{"formula": "tetragonal NaNbO3", "sg": "P4/mbm", "xc": "GGA-PBEsol", "computed band-gap energy [eV]": 1.5, "experiment": "NaNbO3 (orthorhombic perovskite, Pbcm): band gap = 3.45 eV"}
{"formula": "LaNi₂Si₃", "sg": "P6/mmm", "case": "+2.4% biaxial strain parallel to (0001), zero out-of-plane strain", "xc": "GGA-PBEsol", "electronic density of states near the Fermi level (within about 0.2 eV) [states/eV per atom]": 0.479, "E_strained − E_unstrained [meV per atom]": 15.28, "average in-plane stress (tensile positive) [GPa]": 6.649}